Computed values

Compound & Symmetry & Case & Functional & Onset of strong absorption (10 per μm) [eV] & Reflectance at 589 nm [%] & Refractive index at 589 nm & Extinction coefficient at 589 nm & Refractive index at 193 nm & Extinction coefficient at 193 nm \\
\hline
FrNa2LiCu2P2 & C2/m & pressure: 1 GPa & PBEsol & 1.362 & 34.27 & 3.315 & 1.246 & 1.272 & 1.317 \\
Be6CdHgS8 & F-43m & - & r²SCAN-L & 3.678 & 19.26 & 2.564 & 0.000 & 3.321 & 1.903 \\
Rb3CoH6 & Fm-3m & -1.2% biaxial strain parallel to (111) & TASK & 5.304 & 7.392 & 1.747 & 0.000 & 1.329 & 1.622 \\
Cd8S6TeSe & Pm & - & PBEsol & 2.648 & 22.09 & 2.748 & 0.247 & 2.198 & 1.846 \\